Computed values

HSE06 on r2SCAN geometries gives an O atom (bonded to 3 In; 3.67 Å from the defect) at interstitial H (charge -1; as a hydroxyl; nearest metals In at 2.4 Å, In at 2.5 Å, In at 2.7 Å, In at 2.9 Å and Ga at 3.2 Å) in non-crystalline In–Ga–Zn oxide with [In]:[Ga]:[Zn] = 10:1:1 (remark: such values missed their lab check; a learned potential made the glass; it may ionize in a larger cell; metals trap two of the electrons, and in HSE06 such forms are almost never as stable as charge +1; includes a lasting rearrangement of the glass) a ¹⁷O quadrupole coupling constant (C_Q) of 4.23 MHz.
r2SCAN gives an O atom (bonded to 2 Ga; 2.30 Å from the defect) at an O vacancy holding one H (charge +1; as H on metal; the missing O was bonded to 3 Ga; nearest metals Ga at 1.8 Å, Ga at 2.1 Å, Ga at 2.9 Å, Ga at 3.1 Å and Ga at 3.7 Å) in Ga-Zn-O in the amorphous phase (Ga:Zn at. ratio 5:1) (remark: such values missed their lab check; a learned potential made the glass; includes a lasting rearrangement of the glass) a ¹⁷O quadrupole coupling constant (C_Q) of -6.39 MHz and an EFG asymmetry parameter η of 0.73.
HSE06 on r2SCAN geometries predicts that an O atom (bonded to 2 Ga and 1 Zn; 2.79 Å from the defect) at an O vacancy (charge 0; the missing O was bonded to 1 Ga and 2 Zn; nearest metals Ga at 1.4 Å, Zn at 1.5 Å, Zn at 1.8 Å, Ga at 3.3 Å and Ga at 3.4 Å) in Ga-Zn-O in the amorphous phase (Ga:Zn at. ratio 1:1) (remark: such values missed their lab check; a learned potential made the glass) has a ¹⁷O quadrupole coupling constant (C_Q) of 3.17 MHz.
r2SCAN predicts that an O atom (bonded to 2 Ga and 1 Zn; 3.50 Å from the defect) at an O vacancy with one H 4.8 Å away (charge -1; as H on metal; the missing O was bonded to 1 In and 2 Zn; the metals nearest to the vacant site are In at 1.4 Å, Zn at 2.0 Å, Zn at 2.5 Å, Zn at 3.1 Å and Zn at 3.3 Å) in non-crystalline In–Ga–Zn oxide with [In]:[Ga]:[Zn] = 1:1:2 (remark: such values missed their lab check; a learned potential made the glass; metals trap two of the electrons, and in HSE06 such forms are almost never as stable as charge +1) has a ¹⁷O quadrupole coupling constant (C_Q) of 4.43 MHz and an EFG asymmetry parameter η of 0.48.
HSE06 on r2SCAN geometries gives an O atom (bonded to 4 In at 2.16 to 2.45 Å) in In-Zn-O in the amorphous phase (In:Zn at. ratio 5:1) (non-defective cell, melt-quench realization 3) (remark: such values missed their lab check; a learned potential made the glass) a ¹⁷O quadrupole coupling constant (C_Q) of 3.61 MHz.
r2SCAN gives an O atom (bonded to 1 In and 2 Ga; 2.86 Å from the defect) at interstitial H (charge -1; as a hydroxyl; nearest metals Ga at 2.4 Å, Ga at 2.5 Å, In at 2.6 Å, Ga at 2.8 Å and In at 3.2 Å) in non-crystalline In–Ga–Zn oxide with [In]:[Ga]:[Zn] = 2:3:1 (remark: such values missed their lab check; a learned potential made the glass; the structure isn't a minimum in HSE06; metals trap two of the electrons, and in HSE06 such forms are almost never as stable as charge +1) a ¹⁷O quadrupole coupling constant (C_Q) of 4.17 MHz and an EFG asymmetry parameter η of 0.58.
r2SCAN predicts that an O atom (bonded to 3 Ga; 3.30 Å from the defect) at an O vacancy (charge +2; the missing O was bonded to 3 Ga; nearest metals Ga at 1.8 Å, Ga at 2.0 Å, Ga at 2.3 Å, Ga at 2.5 Å and Ga at 3.2 Å) in amorphous In-Ga oxide (In:Ga = 1:5) (remark: such values missed their lab check; a learned potential made the glass; includes a lasting rearrangement of the glass) has a ¹⁷O quadrupole coupling constant (C_Q) of 6.68 MHz and an EFG asymmetry parameter η of 0.47.
LAK on r2SCAN geometries predicts that an O atom (bonded to 2 In and 2 Ga; 2.52 Å from the defect) at an O vacancy holding two H (charge +2; as one H on metal and a hydroxyl; the missing O was bonded to 3 In and 1 Ga; nearest metals In at 2.0 Å, In at 2.2 Å, Ga at 2.4 Å, In at 2.8 Å and In at 3.8 Å) in In-Ga-O in the amorphous phase (In:Ga at. ratio 1:1) (remark: such values missed their lab check; a learned potential made the glass) has a ¹⁷O quadrupole coupling constant (C_Q) of -2.94 MHz.